Computed values

formula, space group, method, plasma frequency [eV], Fermi velocity vF (rms) [×10⁵ m/s], ρ0 × λ [×10⁻¹⁶ Ω m²], lowest plasma frequency ωp [eV], largest principal value of ωp [eV], product of bulk resistivity and mean free path (ρ0λ) along the optimal axis [×10⁻¹⁶ Ω m²]
hexagonal Sc₅Mg₄, "P6₃/mcm, #193", r²SCAN, 2.55, 2.52, 20.1, 2.45, 2.61, 18.8
rhombohedral In₂TaNb₂S₆, "R32, #155", r²SCAN+rVV10, 2.15, 3.84, 41.9, 0.62, 2.59, 28.8
rhombohedral Mg₅Nb₃N₈, "R-3m, #166", r²SCAN, 3.13, 4.71, 24.4, 2.53, 3.39, 21.6
Ti2TaCu, P4/mmm, r²SCAN, 3.70, 2.80, 11.0, 2.90, 4.05, 9.59
monoclinic RhBi₂, "P2₁/c, #14", r²SCAN, 2.07, 4.88, 60.1, 1.35, 2.36, 47.2
orthorhombic Y₂RhPdGa₄, "Amm2, #38", r²SCAN, 4.33, 5.02, 14.3, 3.60, 4.96, 10.9
Mg2Ag3Ga, P2/m, r²SCAN, 6.78, 10.9, 12.4, 6.46, 7.19, 11.1
hexagonal Ca₃CuAl₃Sn₂, "P-62m, #189", r²SCAN, 2.98, 5.55, 32.8, 2.98, 2.99, 29.6
YZn3, Pnma, r²SCAN, 3.77, 4.83, 17.7, 3.19, 4.24, 13.9
monoclinic Hf₂Zr₃Si₄, "P2₁/c, #14", r²SCAN, 3.08, 3.76, 20.2, 2.70, 3.59, 14.9
orthorhombic Y₂RuRhZn, "Imm2, #44", r²SCAN, 3.72, 4.56, 17.8, 3.62, 3.77, 16.5
orthorhombic MnPd₁₄Zn, "Amm2, #38", r²SCAN, 4.37, 3.20, 10.5, 3.29, 5.04, 7.90
rhombohedral Ba₄Zn₂In, "R-3m, #166", r²SCAN, 2.22, 3.04, 33.6, 2.14, 2.26, 32.1
trigonal Sc₃N₂, "P-3m1, #164", r²SCAN, 3.28, 4.23, 19.8, 1.56, 3.86, 14.3
orthorhombic ScZrNi₁₀, "Pmmm, #47", r²SCAN, 3.94, 3.30, 11.9, 3.64, 4.28, 10.0
rhombohedral Cu₉Se₈, "R3m, #160", r²SCAN, 4.26, 4.24, 12.2, 3.37, 4.64, 10.2
tetragonal Pt₇AuBi₂Sb₂, "I4/mmm, #139", r²SCAN, 4.44, 5.36, 15.2, 2.55, 5.13, 11.5
tetragonal Ca₂AgZn₃Sn₄, "P-4m2, #115", r²SCAN, 4.46, 8.64, 23.1, 2.45, 5.17, 17.6
triclinic Mn₂Fe₅, "P-1, #2", r²SCAN, 3.14, 2.57, 15.4, 2.98, 3.33, 13.5
monoclinic Mo₂FeNi₆, "C2/m, #12", r²SCAN, 2.24, 1.43, 15.5, 1.90, 2.55, 12.0
Cu8ZnAl4, Pmm2, r²SCAN, 5.77, 8.53, 13.5, 4.99, 6.91, 10.1
tetragonal CrPd₂Ag, "P4/mmm, #123", r²SCAN, 4.66, 4.63, 11.4, 4.41, 4.78, 10.7
Sr2ScPd3Sb4, P-4m2, r²SCAN, 3.36, 4.79, 25.4, 1.25, 4.02, 18.7
hexagonal ScMgZn, "P6₃/mmc, #194", r²SCAN, 4.44, 5.14, 13.3, 4.15, 4.96, 11.0